Calculated properties

Compound  Symmetry  Case  Theory  Remark  Result  experimental value
CaRuBi2O8  P2/m  neutral Bi vacancy, 24-atom cell  LDA  -  mean density of states in a window of roughly ±0.4 eV centred on EF 0.351 states/eV per atom  -
(100) tetragonal intermetallic FeCo5Zn2 surface  I4/mmm, No. 139  3.9 Å slab  PBEsol+DMFT  -  largest local d moment surviving at long times in the paramagnet 2.628 μB; maximum instantaneous local moment of a d shell 2.806 μB  -
orthorhombic Ag2AlF5 (silver aluminum fluoride)  Immm, No. 71  (100) facet, 9.2 Å slab  AM05  doubtful: it includes the strain energy of another functional's geometry  surface energy γ 0.58 J m-2  -
monoclinic ordered Si0.5Sn0.5  P2/m, No. 10  neutral native tin interstitial, 24-atom simulation cell, Sn-rich chemical potentials  vdW-DF2  doubtful: it includes the strain energy of another functional's geometry  formation energy E_f 3.13 eV  -
(010) monoclinic intermetallic TiV4Cr surface  C2/m, No. 12  6.2 Å slab  r²SCAN  -  mean density of states in a window of roughly ±0.2 eV centred on EF 1.343 states/eV per atom  -
NaFeGe2O6  C2/c  neutral Fe vacancy, 40-atom cell  r²SCAN  not the ground state  average displacement of first-nearest-neighbor atoms away from the defect site 0.126 angstrom; largest host-atom relaxation distance 0.821 angstrom  -
(001) orthorhombic intermetallic ScPtAl surface  Pnma, No. 62  7.5 Å slab  HSE12s+SOC  -  calculated Eg 0.00 eV  -
hexagonal YNi3Si2 (yttrium nickel silicide)  P6_3/mmc, No. 194  -  HSE  doubtful: it includes the strain energy of another functional's geometry  ΔEf -0.77 eV atom⁻¹  -
tetragonal intermetallic SrAu2Al2  I4/mmm, No. 139  -  rev-vdW-DF2  -  mean density of states in a window of roughly ±0.2 eV centred on EF 0.495 states/eV per atom  -
K2AcBiSe4  P2/m  -  r²SCAN  -  cell length a 7.660 angstrom; b 4.440 angstrom; c-axis lattice parameter 8.096 angstrom  -
(11-20) trigonal strontium metatantalate surface  P-31m, No. 162  10.6 Å slab  GGA-PBEsol  -  surface energy γ 0.93 J m-2  -
tetragonal LaGe2TaO8  I-4, No. 82  aluminum on the germanium site (site 1 of 2), 1 in every 4 substituted  r2SCAN+rVV10  -  total spin moment per cell 0.998 μB; largest atomic spin magnetic moment 0.236 μB  -
tetragonal intermetallic Mg2Au2Ag  P4/mbm, No. 127  neutral magnesium on the silver site, 30-site supercell  vdW-DF2  -  mean density of states in a window of roughly ±0.4 eV centred on EF 0.339 states/eV per atom  -
cubic Ba2CaFeO6 (barium calcium iron oxide)  Fm-3m, No. 225  -  HSE12s  -  calculated Eg 0.00 eV  -
(001) orthorhombic zirconium pyrophosphate surface  Pnnm, No. 58  8.2 Å slab  SevenNet-0 (machine-learned potential)  -  surface energy γ 1.18 J m-2  -
(10-10) hexagonal intermetallic MoCr2 surface  P6_3/mmc, No. 194  4.1 Å slab  HSE  -  mean density of states in a window of roughly ±0.2 eV centred on EF 0.747 states/eV per atom  -
hexagonal intermetallic BaFe2Al9  P6/mmm, No. 191  manganese on the iron site, 25% Mn-doped  WC  -  mean density of states in a window of roughly ±0.4 eV centred on EF 0.571 states/eV per atom; spin polarisation in the vicinity of the Fermi level -15.96 %; total spin moment per cell 1.984 μB; largest atomic spin magnetic moment 1.173 μB  -
RaAgSF  P4/nmm  (100) surface, 4.3 Å film  TASK  -  electron affinity (EA) 1.29 eV  -
orthorhombic zinc metavanadate  Amm2, No. 38  neutral helium interstitial, 36 atoms per supercell, pure elements as reference  TPSS  doubtful: it includes the strain energy of another functional's geometry  formation energy E_f 0.16 eV  -
Mg5CdS6 (magnesium cadmium sulfide)  -  (010) film, ~11 Å slab cut parallel to {110} of the cubic parent structure, with Se occupying the outermost S sites  HSE  -  electron affinity (EA) 3.35 eV  -
stibnite antimony trisulfide  -  germanium on the antimony site (3-fold site), 1 in every 16 substituted  B3PW91  doubtful  calculated largest Eg near the Fermi energy 1.226 eV  undoped Sb2S3 (antimonite, Pnma): band gap = 1.7 eV
Mn3PtS8  R-3m  -  LDA  -  magnetization M 0.74 μB per atom  -
(010) orthorhombic intermetallic ScTa2Ru surface  Immm, No. 71  9.0 Å slab  HISS  -  mean density of states in a window of roughly ±0.2 eV centred on EF 0.664 states/eV per atom  -
trigonal Ga3Al2BAs6  P3m1, No. 156  neutral arsenic monovacancy (site 2 of 6), 48-site supercell  r²SCAN  doubtful: the moment doesn't fit the electron count, so bands are partly filled on this k-mesh  calculated energy gap between occupied and unoccupied states 0.000 eV  -